Within rev-vdW-DF2, TaNbCo₃Cu (R3m) is found to have a mean density of states in a window of roughly ±0.2 eV centred on EF of 1.235 states/eV per atom.

Within LDA, Sr₂MnO₃ (Immm) (-0.5% uniaxial strain along [010]) is found to have a mean density of states in a window of roughly ±0.2 eV centred on EF of 0.198 states/eV per atom, a spin polarisation near the Fermi level of -26.51 % and a maximum site-projected spin moment of 3.057 μ_B.

Within OFR2, Ti₂Co₃Al (Cmmm) is found to have a mean density of states in a window of roughly ±0.2 eV centred on EF of 0.384 states/eV per atom, a spin polarisation near the Fermi level of 92.97 % and a maximum site-projected spin moment of 0.923 μ_B.

Within LDA+SOC, La₃AlO (Pm-3m) is found to have a mean density of states in a window of roughly ±0.2 eV centred on EF of 0.660 states/eV per atom.

HfZrNi₄B₄ (Cmmm) (+3.6% shear strain between [001] and [010]) was studied in r2SCAN+SOC, where its mean density of states in a window of roughly ±0.2 eV centred on EF equals 0.509 states/eV per atom.

Within PBEsol, MgYIr₂Ga₂ (P-3m1) (+1% biaxial strain in the (0001) plane) is found to have a mean density of states in a window of roughly ±0.2 eV centred on EF of 0.315 states/eV per atom, an elastic strain energy of 2.738 meV per atom and a ⟨σ∥⟩ (tension positive) of 2.563 GPa.

Within OFR2, HfNbAsP (P-6m2) is found to have a mean density of states in a window of roughly ±0.2 eV centred on EF of 0.445 states/eV per atom.

Within LDA, Bi₂Pd (Fm-3m) is found to have a mean density of states in a window of roughly ±0.2 eV centred on EF of 0.323 states/eV per atom and an average electron speed at the Fermi level of 8.381 10⁵ m/s.